First-principles data

When intact adsorbed HNEtMe on clean RuAl(110) slab (surface coverage 1.00 nm⁻²) is calculated with r2SCAN on r2SCAN+rVV10 geometries, the work function with the adsorbate is 3.60 eV.

We ran rev-vdW-DF2 on the reaction NiCp2* + H* → Ni(Cp)* + CpH* on Ni-terminated δ-Ni2Si(100) (axes b < a < c) (remark: this method puts whole depositions too far uphill) and found that its reaction energy (each species adsorbed separately) is -2.84 eV.

When the reaction O-H* + MoCl5 → O-MoCl4* + HCl on amorphous HfO2 with 6.7 OH per nm² (1.19 nm² cell) is calculated with rev-vdW-DF2//r2SCAN+rVV10 (remark: not checked against measurements; one patch of a glass that a learned potential made), the reaction energy (from the separated reactants to the separated products, with the surface annealed) is -1.84 eV.

We ran ωB97M-V/SMD//B3LYP-D4 on the aqueous cleavage of the B-O bond of [B(OH)2F-OSiH3]⁻ (a cluster model of borosilicate glass) by water (helped by H3PO4) (3 further explicit waters, etchant at 1 mol/L, dissociative path) (remark: this method missed its lab check) and found that its Gibbs energy of the reactant complex relative to the separated reactants (25 °C) is 2.2 kJ/mol, its Gibbs energy of the first transition state relative to the separated reactants (B-O breaks, 25 °C) is 25.1 kJ/mol, its Gibbs energy of the intermediate relative to the separated reactants (with the bond broken and nothing in its place, 25 °C) is -0.8 kJ/mol, its Gibbs energy of the second transition state relative to the separated reactants (B-O forms, 25 °C) is 25.1 kJ/mol and its Gibbs energy of the product complex relative to the separated reactants (25 °C) is 9.2 kJ/mol.

We ran a collision-limit estimate on CCSD(T)//PBE0-D3(BJ) on the gas-phase reaction MoCl4(NMe2) → MoCl3(NMe2) + Cl (remark: not checked against measurements) and found that its log10 of an upper bound on the high-pressure rate constant in s⁻¹ (200 °C) is -8.1, its log10 of an upper bound on the high-pressure rate constant in s⁻¹ (300 °C) is -3.8 and its log10 of an upper bound on the high-pressure rate constant in s⁻¹ (400 °C) is -0.8.

When the gas-phase dissociative ionization e⁻ + Mo(NtBu)(OH)2 → Mo(NtBu)(OH) + OH⁺ + 2 e⁻ is calculated with B2GP-PLYP-D3(BJ)//ωB97X-D3(BJ) (remark: not checked against measurements; a ground state's spin is unsure), the thermochemical threshold energy at 0 K is 17.31 eV.

When the reaction SiMe2(NMe2)2 → SiMe2(NMe2)* + NMe2* (with further changes of bonds; SiMe2(NMe2)2 = bis(dimethylamino)dimethylsilane) on clean C54-TiSi<sub>2</sub>(001) surface (slab cell with a surface area of 1.57 nm²) is calculated with optB88-vdW//r2SCAN+rVV10 (remark: r2SCAN+rVV10 missed its lab check on barriers; a lower path may exist; other bonds change too; the slab has a lower form), the activation barrier (from the adsorbed state) is 0.42 eV and the transition-state energy (relative to the separated reactants) is -0.90 eV.

When the aqueous-phase peracetic acid oxidation of the Ge-Si bond in a GeH<sub>2</sub>(OH)-SiH<sub>3</sub> cluster representing SiGe (3 additional explicit water molecules, 1 M etchant, stepwise oxidation) is calculated with r2SCAN-D4/SMD//B3LYP-D4 (remark: this method missed its lab check; ωB97M-V's barriers for Ge and SiGe are far above those from measured etch rates), the Gibbs energy barrier at 25 °C (largest rise from the reactants or any minimum reached first) is 66.9 kJ/mol and the log10 of the Eyring rate per bond in s⁻¹ (25 °C, 1 mol/L of etchant) is 1.1.

When the reaction O-H* + HfCl4 → O-HfCl3* + HCl at a full inhibitor layer of bis(dimethylamino)dimethylsilane (bound by SiMe2(NMe2)2 + H* → SiC4H12N* + C2H7N; 1.8 per nm²) on a-Al<sub>2</sub>O<sub>3</sub> with a surface OH coverage of 7.2 per nm² (slab cell with a surface area of 1.11 nm²) is calculated with HSE06-D3(BJ)//r2SCAN+rVV10 (remark: not checked against measurements; one patch of a glass that a learned potential made; the separated products may be too high; the slab has a lower form), the reaction energy (from the separated reactants to the separated products) is -0.42 eV.

We ran r2SCAN+rVV10 on a fully strained (unrelaxed in-plane) epitaxial Mo layer on Pd(111) (3 ML film) (remark: the slab's magnetism may be an artefact) and found that its work function is 5.12 eV, its shortest distance from the first layer to substrate Pd is 2.69 Å, its Bader charge per atom of the first layer is 0.28 e, its magnitude of the top layer's Hirshfeld spin moment per atom is 0.00 μB and its top layer's d-band centre relative to the Fermi level is 0.00 eV.

When CHOH* on Mo(110) with C5H5 preadsorbed at 2.3 nm⁻² (lateral cell area: 1.75 nm²) is calculated with rev-vdW-DF2, the net Bader charge on the adsorbate is -0.84 e, the work function change on adsorption is 0.08 eV and the highest harmonic wavenumber of the adsorbate is 3470 cm-1.

We ran harmonic transition-state theory on r2SCAN+rVV10//rev-vdW-DF2 on the splitting of surface-bound SiN into adsorbed nitrogen and silicon atoms on Ir(111) (remark: the same calculation in rev-vdW-DF2 missed its lab check on barriers) and found that its log10 of the forward rate constant in s⁻¹ (200 °C) is 9.4, its log10 of the forward rate constant in s⁻¹ (300 °C) is 9.9, its log10 of the forward rate constant in s⁻¹ (400 °C) is 10.3 and its log10 of the backward rate constant in s⁻¹ (300 °C, per site at unit coverages) is 3.6.

When RuCl₂(CO) adsorbed on O-precovered Ru(0001) with 9.8 O atoms per nm² (periodic surface cell of 1.02 square nanometres) is calculated with RPBE//rev-vdW-DF2 (remark: the same calculation in rev-vdW-DF2 missed its lab check on clean surfaces; the layer rearranges into a higher form than its reference, and a lower one may exist; an adsorbed state may be short-lived), the change in adsorption energy from the clean surface (positive if weaker) is 1.84 eV.

When the gas-phase reaction SbMe2(iPr) → SbMe2 + iPr is calculated with r2SCAN-D4//PBE0-D3(BJ), the bond dissociation enthalpy at 298 K is 196.8 kJ/mol.

When an O atom (bonded to 2 In and 1 Ga; 2.76 Å from the defect) at an O vacancy (charge 0; the missing O was bonded to 1 In, 1 Ga and 1 Zn; nearest metals Zn at 1.7 Å, In at 1.7 Å, Ga at 2.8 Å, In at 3.1 Å and Ga at 3.3 Å) in amorphous InGaZnO4 of low density (5.24 g/cm³) is calculated with r2SCAN (remark: not checked against measurements; a learned potential made the glass; with the core hole its sign may differ), the initial-state O 1s binding-energy shift (relative to its element's mean in the defect-free film) is -0.32 eV and the initial-state O 1s binding-energy shift (relative to the same atom without the defect) is -0.11 eV.

When the silyl-transfer reaction Ga(CH<sub>3</sub>)<sub>3</sub> + SiH<sub>2</sub>Cl<sub>2</sub> → Ga(SiHCl<sub>2</sub>)(CH<sub>3</sub>)<sub>2</sub> + CH<sub>4</sub> in the gas phase is calculated with r2SCAN-D4//ωB97X-D3(BJ) (remark: not checked against measurements), the activation enthalpy at 298 K (from separated reactants, singlet path) is 109.7 kJ/mol.